{"formula": "ZnTaVO₆", "sg": "#1", "xc": "HSE06", "remark": "doubtful", "me* [m0]": 4.39}
{"formula": "NbMoPd", "sg": "#129", "case": "ε_biax = +1% in the (001) plane", "xc": "HSE06", "lowest zone-center optical phonon frequency (negative if imaginary) [cm⁻¹]": 105.0}
{"formula": "InGa₂BP₄", "sg": "#160", "xc": "r²SCAN", "remark": "without LO-TO splitting", "maximum zone-center phonon frequency (no LO-TO splitting) [cm⁻¹]": 726}
{"formula": "La₂CrCoO₆", "sg": "#148", "xc": "PBEsol", "remark": "doubtful", "polycrystalline shear modulus in the Voigt-Reuss-Hill approximation [GPa]": 85.51, "Hill Young's modulus EH [GPa]": 224.6, "highest phonon frequency at q = 0 for the cell used in the calculation [cm⁻¹]": 622.5, "mixing enthalpy with respect to R3̄c LaCoO₃ and R3̄c LaCrO₃ [meV per atom]": -15.48, "ν (Hill average)": 0.313, "polycrystalline longitudinal sound velocity [km/s]": 6.577}
{"formula": "4H-SiC", "xc": "LDA", "calculated smallest valence-to-conduction band gap at the same k-point [eV]": 3.304, "measured": "SiC (cubic, F-43m): smallest direct gap 6.0 eV (300 K)"}
{"formula": "LaNbGe", "sg": "#129", "xc": "HSE06", "cell volume per atom [Å³/atom]": 23.5}
{"formula": "In₂AlGaN₂Sb₂", "sg": "#6", "xc": "r²SCAN", "lowest zone-center optical phonon frequency (negative if imaginary) [cm⁻¹]": 36.23}
{"formula": "RbInO2", "sg": "R-3m", "xc": "PBEsol", "me* [m0]": 0.27}